DFT results

| Formula | Case | Functional | Remark | Impurity segregation energy with respect to the substitutional position in bulk Mo (negative = attractive) [eV] |
|---|---|---|---|---|
| Sc at the Σ19 (116)[1-10] symmetric tilt grain boundary in bcc Mo | substituting on the most compressed Mo site, one solute atom per 0.61 nm² | r2SCAN | this method missed its lab check | 0.66 |